Simulation summary

LDA on r2SCAN+rVV10 geometries gives a free-standing (101) film of 6 cation layers cut from tetragonal (P42/nmc) HfO2 (indexed on a 3.6 × 3.6 × 5.2 Å cell, bare, doped with 2 Sm for Hf and 1 O vacancy per 45 Å² cell, dopants in the middle layers) (remark: not checked against measurements; the doped film is only metastable) a solution energy (taking up bixbyite Sm2O3 and giving off monoclinic HfO2) of -0.250 eV per Sm and a magnitude of the change on doping in the vacuum-level step of 0.41 eV.